{"compound": "SrMoO4", "space_group": "Cmcm", "system": "(100) surface, 7.6 Å film", "method": "DFT-PBEsol", "ionisation energy [eV]": 7.5}